DFT results

1. BN (F-43m), C on B's site next to S on N's site, charge +1, spin 1/2, about C3v symmetry, nucleus: B with 4 N at 1.54 to 1.56 Å, 2.28 Å from the atom with the most spin, mean of 3 alike: r2SCAN on HSE06 geometries (remark: in a test radical the isotropic part was over 25% off the all-electron value) isotropic ¹¹B hyperfine coupling a 10.4 MHz, axial ¹¹B hyperfine coupling b (A∥ = a + 2b) 0.92 MHz